Simulation summary

crystal	space group	system	theory	result	experiment
Mg3UN4	Cmmm	-	r2SCAN meta-GGA	D_calc 6.56 g/cc; energy relative to competing phases 65 meV/atom; cohesive energy 4.97 eV atom⁻¹	-
Sc4ZrN4	R-3m	spin-orbit: if heavy	linear response in r2SCAN	total EPC strength 0.43	-
Sr6Fe(CN2)2N3	P21212	(010) surface	r2SCAN meta-GGA	surface energy σ 0.69 J m⁻²	-
Pd13Ge2(11-2) surface	P-1	-	r2SCAN meta-GGA	surface energy σ 1.37 J m⁻²	-
scandium oxysulphide	P6_3/mmc	-	DD-RSH-CAM	computed VBM–CBM gap 3.81 eV	-
YSc2O4	Cmcm	-	r2SCAN meta-GGA	minimum over directions of the phonon-limited resistivity ρ at room temperature (r2SCAN, with SOC correction if any) 25.93 μΩ-cm	-
ordered Hf0.5Zr0.5O2	P-4m2	-	r2SCAN meta-GGA	κ_L along the highest-κ direction at room temperature (r2SCAN, BTE) 3.91 W m-1 K-1	-
PrTi2Ir2	I4/mmm	-	r2SCAN meta-GGA	maximum phonon frequency ω_max at the Gamma point (no NAC) 285 cm-1; lowest optical phonon frequency 95 cm-1; phonon ω_rms 174 cm-1	-
SiTeS	P21/c	-	r2SCAN's bands fitted to HSE06's (with spin-orbit coupling)	HSE06+SOC band gap of the bands used 2.63 eV	-
ordered GaSe0.75S0.25	P6_3mc	-	AMSET without the carriers' screening of phonons (r2SCAN's bands fitted to HSE06's, with spin-orbit coupling)	AMSET-predicted Seebeck coefficient α at n_h = 10¹⁹ cm⁻³ and T = 600 K 354 uV/K; intrinsic hole–polar-phonon scattering rate at 600 K 110.2 per ps	-
brookite titanium(IV) oxide	-	-	r2SCANh	computed smallest direct band-gap energy E_g,dir 3.60 eV; D_calc 4.16 g/cc; energy relative to competing phases 6 meV/atom	band gap = 3.2 eV (brookite), density = 4.11 g/cm³ (brookite)
wurtzite magnesium selenide	P6_3mc	-	r2SCAN+rVV10	static dielectric constant κ 6.7	-